Simulation summary

We ran MACE-MPA-0 (machine-learned potential) on trigonal Ni2In2Sb (space group P-3m1) and found that its E_form is -0.11 eV atom⁻¹.

We ran HSE06 hybrid DFT on hexagonal IrCuZn4Si2 (space group P-6m2) (remark: doubtful: it includes the strain energy of another functional's geometry) and found that its E_form is -0.17 eV atom⁻¹.

We ran MACE-MPA-0 (machine-learned potential) on LaY5Sc2O12 (space group P1) and found that its E_form is -3.69 eV atom⁻¹.

We ran PET-OMAD-S (machine-learned potential) on tetragonal Pd5In (space group P4/mmm) and found that its E_form is -0.21 eV atom⁻¹.